* ZrNb2Si2C5 (P3m1), ordered P3m1 structure with 10% unlike-atom pairs: BEEF-vdW (remark: doubtful: it includes the strain energy of another functional's geometry) total energy minus that of the P3m1 configuration in which 20% of pairs are unlike 0.570 meV atom⁻¹
* Y2H2BrI3 (P-3m1), ordered P-3m1 structure with 5% unlike-atom pairs: DFT-LDA (remark: doubtful: it includes the strain energy of another functional's geometry) total energy minus that of the P3m1 configuration in which 20% of pairs are unlike -0.158 meV atom⁻¹
* TaMoSi2C4 (P3m1), ordered P3m1 structure with 30% unlike-atom pairs: OFR2 (remark: doubtful: it includes the strain energy of another functional's geometry) total energy minus that of the P3m1 configuration in which 20% of pairs are unlike 59.48 meV atom⁻¹
* cadmium magnesium zinc sulfide (CdMg2ZnS4) (P3m1), ordered P3m1 structure with 10% unlike-atom pairs: DFT (r2SCAN) total energy minus that of the P3m1 configuration in which 20% of pairs are unlike 1.020 meV atom⁻¹
* W2MoSiC4 (P3m1), P3m1 order with 10% unlike pairs: DFT-LDA (remark: doubtful: it includes the strain energy of another functional's geometry) total energy minus that of the P3m1 configuration in which 20% of pairs are unlike -36.10 meV atom⁻¹
* Hf2TiSiC4 (P3m1), ordered P3m1 structure with 40% unlike-atom pairs: RPA@r²SCAN total energy minus that of the P3m1 configuration in which 20% of pairs are unlike -38.52 meV atom⁻¹